Computed values

GGA-PBEsol gives Ga$_{3}$La$_{2}$ (space group Cmcm) a theoretical density of 6.58 g cm⁻³ and a density of states at the Fermi energy of 0.59 per eV per atom.

r²SCAN gives AcPd$_{2}$Zn$_{2}$ (space group I4/mmm) a theoretical density of 9.30 g cm⁻³, an energy relative to the most stable decomposition products of 12 meV/atom, a cohesive energy of 3.60 eV per atom and a density of states at the Fermi energy of 0.45 per eV per atom.

GGA-PBE gives Au$_{2}$Ge$_{2}$Rb (space group Cmcm) a theoretical density of 7.45 g cm⁻³, an energy relative to the most stable decomposition products of 41 meV/atom, a cohesive energy of 3.05 eV per atom and a density of states at the Fermi energy of 0.28 per eV per atom.

r²SCAN predicts that BaBr2·2H2O (space group I4mm) has a theoretical density of 3.47 g cm⁻³ and a cohesive energy of 3.72 eV per atom. Experimentally, BaBr2(H2O)2 (C2/c) has a density of 3.872 g/cm³.

r²SCAN predicts that TbIr2B2 (space group Fddd) has a theoretical density of 12.88 g cm⁻³, an energy relative to the most stable decomposition products of -31 meV/atom and a density of states at the Fermi energy of 0.41 per eV per atom.

r²SCAN gives GdMo$_{2}$O$_{9}$Sb (space group C2/c) a theoretical density of 4.93 g cm⁻³, an energy relative to the most stable decomposition products of -6 meV/atom and a cohesive energy of 5.71 eV per atom.

r²SCAN+D4 predicts that boron monoselenide (space group R3m) has a theoretical density of 4.56 g cm⁻³.

r²SCAN gives calcium amide (space group I4$_{1}$/amd) a theoretical density of 1.75 g cm⁻³, an energy relative to the most stable decomposition products of -87 meV/atom and a cohesive energy of 3.68 eV per atom. In experiments on it, the density is 1.73 g/cm³.

r²SCAN+rVV10 gives As$_{2}$CsRu$_{2}$ (space group I4/mmm) a theoretical density of 6.78 g cm⁻³, a cohesive energy of 4.54 eV per atom and a density of states at the Fermi energy of 0.53 per eV per atom.

r²SCAN+rVV10 predicts that LaBSe3 (space group P21/c) has a theoretical density of 5.37 g cm⁻³, an energy relative to the most stable decomposition products of 9 meV/atom and a cohesive energy of 5.00 eV per atom.

r²SCAN predicts that Na$_{2}$S$_{3}$Sn (space group C2/c) has a theoretical density of 3.44 g cm⁻³ and a cohesive energy of 3.34 eV per atom. As measured, Na2S3Sn (α (low-temperature), monoclinic, C2/c) has a density of 3.43 g/cm³ (calculated from X-ray cell).

r²SCAN+rVV10 predicts that AcRh (space group Fm$\bar{3}$m) has a theoretical density of 10.35 g cm⁻³, a cohesive energy of 5.42 eV per atom and a density of states at the Fermi energy of 0.088 per eV per atom.